Calculated properties

tetragonal ZnInAlSe4 in I-4, No. 82 by ensemble Monte Carlo (on r2SCAN's valleys corrected by HSE06) => electron velocity roll-off from the peak field Ep to 2E_p 23 %, peak electron drift velocity 1.52 10⁷ cm/s, field required for 90% of maximum electron velocity 34 kV/cm, electron drift mobility in the field direction from Monte Carlo simulation 500 cm2/V·s, field strength at which the electron drift velocity vd peaks 47 kV/cm, average carrier energy for electrons under a 20 kV/cm applied field 0.058 eV
trigonal Mg2ZnAs2 in P3m1, No. 156 by ensemble Monte Carlo (on r2SCAN's valleys corrected by HSE06) (remark: with couplings borrowed from higher states) => electron velocity roll-off from the peak field Ep to 2E_p 22 %, peak electron drift velocity 1.05 10⁷ cm/s, field required for 90% of maximum electron velocity 51 kV/cm, electron drift mobility in the field direction from Monte Carlo simulation 260 cm2/V·s, field strength at which the electron drift velocity vd peaks 75 kV/cm, average carrier energy for electrons under a 100 kV/cm applied field 0.312 eV